1. stannite CZTSe, Cl-on-Se substitution, substitution level 1/16: DFT-r2SCAN computed largest gap near EF 0.292 eV, computed energy of the lowest unoccupied state relative to the highest occupied state 0.000 eV; vs lab value: undoped Cu2ZnSnSe4 (kesterite, I-4): band gap 1.0 eV (approximate value)
2. LiAgAl2Se4 (I-4): DFT-HSE06 computed largest gap near EF 3.147 eV, computed energy of the lowest unoccupied state relative to the highest occupied state 3.147 eV
3. RbNa2AcI6 (R3), Ti substituting for Ac, 1 in 4: HSEsol (remark: doubtful) computed largest gap near EF 2.468 eV
4. SnGe6Si (I-4), C-on-Ge substitution (site 3 of 3), substitution level 1/24: DFT-HSE06 computed largest gap near EF 0.515 eV, computed energy of the lowest unoccupied state relative to the highest occupied state 0.515 eV
5. TlCuS (P4/nmm), Cl-on-S substitution, substitution level 1/8: DFT-HSE06 computed largest gap near EF 0.743 eV, computed energy of the lowest unoccupied state relative to the highest occupied state 0.000 eV
6. SbTeBr (C2/m): vdW-DF computed largest gap near EF 0.859 eV, computed energy of the lowest unoccupied state relative to the highest occupied state 0.859 eV
7. HfAt4 (P-1), neutral Hf vacancy, cell size N_atoms = 30: HISS computed largest gap near EF 1.603 eV, computed energy of the lowest unoccupied state relative to the highest occupied state 1.603 eV
8. Ruddlesden-Popper barium orthostannate (I4/mmm): DFT-HSE06 computed largest gap near EF 4.370 eV, computed energy of the lowest unoccupied state relative to the highest occupied state 4.370 eV